Calculated properties

compound, symmetry, functional, compression modulus [GPa]
SrLaAgSe3, C2/m, PET-OMAD-S (machine-learned potential), 40